| formula | space group | system | functional | remark | result |
|---|---|---|---|---|---|
| Sr3NbFe2O9 | P-3m1, no. 164 | neutral niobium on the strontium site (Nb_Sr) (site 2 of 2), 45 atoms per supercell | r2SCAN meta-GGA | - | density of states within about 0.4 eV of the Fermi energy 0.070 states/eV per atom; spin polarization near the Fermi level -30.60 %; net magnetic moment of the simulation cell (spin only) 30 Bohr magnetons; maximum local spin moment 4.073 Bohr magnetons |
| Sr3Au2SnPb3 | Cm, no. 8 | - | DFT (PBEsol) | - | density of states within about 0.4 eV of the Fermi energy 0.415 states/eV per atom; Hill-averaged shear modulus G_H 18.64 GPa; polycrystalline Young's modulus (Hill) 48.74 GPa; largest normal-mode wavenumber at the simulation cell's Brillouin-zone center 150.2 cm-1; alloy formation enthalpy from the C2/m parent compounds Sr3Au2Sn4 and Sr3Au2Pb4 7.187 meV/atom; ν_VRH 0.308 |
| YAuBi2 | C2/m, no. 12 | neutral vacancy on the yttrium sublattice (V_Y), 32 atoms per supercell | HSE06 hybrid DFT | - | density of states within about 0.4 eV of the Fermi energy 0.396 states/eV per atom |
| AuAl | Pnma, no. 62 | gallium dopant on a gold site (Ga_Au), Ga doping level: 25% | r2SCAN meta-GGA | doubtful: the cells may differ in a second way, such as a distortion that only some of them made, so their differences needn't come from the stated change | density of states within about 0.4 eV of the Fermi energy 0.244 states/eV per atom |
| La2Ir3Ga | R-3m | Ni substituting for Ir, 1 in 12 | r2SCAN+rVV10 | - | density of states within about 0.4 eV of the Fermi energy 0.521 states/eV per atom |
| Sc2NbZn | P4/mmm, no. 123 | molybdenum dopant on a niobium site (Mo_Nb), 1-in-8 replacement | HSE06 hybrid DFT | doubtful: the average over energy may be far from the value at the Fermi level itself, and can even change the other way | density of states within about 0.4 eV of the Fermi energy 0.612 states/eV per atom |
| Li7Mn5O12 | P2/m, no. 10 | chromium dopant on a manganese site (Cr_Mn) (site 1 of 3), 1-in-10 replacement | r2SCAN meta-GGA | - | density of states within about 0.4 eV of the Fermi energy 0.038 states/eV per atom; spin polarization near the Fermi level 59.60 %; net magnetic moment of the simulation cell (spin only) 35 Bohr magnetons; maximum local spin moment 3.435 Bohr magnetons |
| LaRhSi2 | P2_1/m, no. 11 | - | r2SCAN+rVV10 | - | density of states within about 0.4 eV of the Fermi energy 0.548 states/eV per atom |